Calculated properties

In2GaS3 (space group Cm) was studied in HSE06, where its calculated smallest direct gap equals 2.34 eV and its calculated density equals 3.95 g/cm^3.
Within r²SCAN, alpha-Mg2P2O7 (space group P21/c) is found to have a calculated smallest direct gap of 6.17 eV.
monoclinic Ag2GeBr6 (space group C2/m, monoclinic) was studied in HSE06, where its calculated smallest direct gap equals 1.64 eV.
Within HSE06+D3, CsICl2 (space group R-3m) is found to have a calculated smallest direct gap of 3.73 eV, a calculated density of 4.03 g/cm^3 and a decomposition energy ΔE_d (compound minus competing phases) of -57 meV atom⁻¹. In experiments on it, the density is 3.86 g/cm³.